Computed values

When NaSiSe2 (P2/m, No. 10) is calculated with DFT-HSE06, the theoretical band-gap energy is 1.8 eV.
We ran DFT-r2SCAN on Ca2NiAlO5 (Ima2) and found that its theoretical band-gap energy is 0.0 eV.
When Al2MgSiP4 (Pmn21, No. 31) is calculated with DFT-r2SCAN, the theoretical band-gap energy is 2.0 eV.
When SnTe2 (Pa-3) is calculated with DFT-r2SCAN, the theoretical band-gap energy is 0.0 eV.
We ran DFT-HSE06 on MnCoCd2Si2O10 (P-1, No. 2) and found that its theoretical band-gap energy is 1.9 eV.
When AlCuTe2 (I-42d, No. 122) is calculated with DFT-HSE06, the theoretical band-gap energy is 2.2 eV. Measurements on it find a band gap of 2.06 eV (chalcopyrite, 300 K).
When Ca9Sb2Te6 (P-31m, No. 162) is calculated with DFT-HSE06, the theoretical band-gap energy is 1.3 eV.
When Cs2SiSb2 (C2/c, No. 15) is calculated with DFT-HSE06, the theoretical band-gap energy is 1.2 eV.